AlN (P63mc), wurtzite structure, in tension along [10-11], other stresses relaxed by r2SCAN -> transverse strain (along [-12-10], at 1% tensile strain) -0.2 %, transverse strain (along [-12-10], at 2.5% tensile strain) -0.5 %, transverse strain (along [-12-10], at 5% tensile strain) -0.9 %, transverse strain (along [-12-10], at 7.5% tensile strain) -1.2 %, transverse strain (along [-12-10], at 10% tensile strain) -1.5 %, transverse strain (along [-12-10], at 12.5% tensile strain) -1.6 %
cubic copper (Fm-3m), [100] tensile test at a constant confining pressure of 8 GPa, other stresses relaxed, stress and strain measured from the hydrostatically compressed state by r2SCAN -> transverse strain (perpendicular to the load and to [010], at 1% tensile strain) -0.4 %, transverse strain (perpendicular to the load and to [010], at 2.5% tensile strain) -1.0 %, transverse strain (perpendicular to the load and to [010], at 5% tensile strain) -1.9 %, transverse strain (perpendicular to the load and to [010], at 7.5% tensile strain) -2.7 %
hexagonal ruthenium (P63/mmc), tensile axis ∥ [0001], all other σij = 0 by r2SCAN -> transverse strain (perpendicular to the load and to [2-1-10], at 1% tensile strain) -0.2 %, transverse strain (perpendicular to the load and to [2-1-10], at 2.5% tensile strain) -0.5 %, transverse strain (perpendicular to the load and to [2-1-10], at 5% tensile strain) -1.0 %
cubic indium phosphide (F-43m), compressive loading in the [110] direction, uniaxial stress state by r2SCAN (remark: past the first instability in r2SCAN) -> transverse strain (perpendicular to the load and to [001], at 21% compressive strain) 6.3 %, transverse strain (perpendicular to the load and to [001], at 22% compressive strain) 10.4 %
cubic ceria (Fm-3m), fluorite structure, uniaxial tension along [110], all other stress components relaxed by r2SCAN (remark: past the first instability in r2SCAN) -> transverse strain (perpendicular to the load and to [001], at 30% tensile strain) -8.7 %, transverse strain (perpendicular to the load and to [001], at 32.5% tensile strain) -8.9 %, transverse strain (perpendicular to the load and to [001], at 35% tensile strain) -9.2 %
AlAs (F-43m), in tension along [100], other stresses relaxed by r2SCAN -> transverse strain (perpendicular to the load and to [010], at 30% tensile strain) -4.9 %, transverse strain (perpendicular to the load and to [010], at 32.5% tensile strain) -5.2 %, transverse strain (perpendicular to the load and to [010], at 35% tensile strain) -5.8 %, transverse strain (perpendicular to the load and to [010], at 37.5% tensile strain) -6.6 %
hexagonal silicon carbide (P63mc), 4H phase, stretched in the [2-1-10] direction, transverse and shear stresses relaxed by r2SCAN -> transverse strain (along [0001], at 15% tensile strain) -1.2 %, transverse strain (along [0001], at 17.5% tensile strain) -1.5 %, transverse strain (along [0001], at 20% tensile strain) -1.7 %, transverse strain (along [0001], at 22.5% tensile strain) -2.0 %, transverse strain (along [0001], at 25% tensile strain) -2.3 %, transverse strain (along [0001], at 27.5% tensile strain) -2.6 %
tetragonal tungsten disilicide (I4/mmm), C11b structure, uniaxial compression along [110], all other stress components relaxed by r2SCAN (remark: past the first instability in r2SCAN) -> transverse strain (along [001], at 16% compressive strain) 6.6 %, transverse strain (along [001], at 17.4% compressive strain) 8.7 %, transverse strain (along [001], at 18% compressive strain) 9.6 %, transverse strain (along [001], at 19% compressive strain) 11.3 %, transverse strain (along [001], at 20% compressive strain) 13.9 %
cubic cobalt disilicide (Fm-3m), fluorite structure, uniaxial tension along [210], all other stress components relaxed by r2SCAN (remark: past the first instability in r2SCAN) -> transverse strain (perpendicular to the load and to [001], at 12.5% tensile strain) -2.4 %, transverse strain (perpendicular to the load and to [001], at 15% tensile strain) -2.9 %, transverse strain (perpendicular to the load and to [001], at 17.5% tensile strain) -3.3 %, transverse strain (perpendicular to the load and to [001], at 20% tensile strain) -3.7 %, transverse strain (perpendicular to the load and to [001], at 22.5% tensile strain) -4.0 %, transverse strain (perpendicular to the load and to [001], at 25% tensile strain) -4.4 %
silicon (Fd-3m), ordered alloy with tin at a site fraction x = 1/8 on the silicon sublattice, Si7Sn (P-43m), uncharged cell, stretched in the [111] direction with all other strains free to relax by r2SCAN -> transverse strain (along [1-10], at 1% tensile strain) -0.2 %, transverse strain (along [1-10], at 2.5% tensile strain) -0.4 %, transverse strain (along [1-10], at 5% tensile strain) -0.8 %, transverse strain (along [1-10], at 7.5% tensile strain) -1.1 %, transverse strain (along [1-10], at 10% tensile strain) -1.3 %, transverse strain (along [1-10], at 12.5% tensile strain) -1.5 %
trigonal silica (P3121), α-quartz phase, tensile loading in the [0001] direction, remaining stresses relaxed to zero by r2SCAN (remark: past the peak, where the crystal may have given way; past the first instability in r2SCAN) -> transverse strain (perpendicular to the load and to [2-1-10], at 48.8% tensile strain) -11.1 %
cubic tantalum (Im-3m), uniaxial tension along [111] superimposed on a constant hydrostatic tensile stress of 2 GPa, other stress components relaxed, stress and strain relative to the hydrostatic state by r2SCAN (remark: the structure may change to another form before the highest stress; past the first instability in r2SCAN) -> transverse strain (perpendicular to the load and to [1-10], at 35% tensile strain) -8.2 %, transverse strain (perpendicular to the load and to [1-10], at 37.5% tensile strain) -8.6 %, transverse strain (perpendicular to the load and to [1-10], at 40% tensile strain) -9.1 %, transverse strain (perpendicular to the load and to [1-10], at 42.5% tensile strain) -9.7 %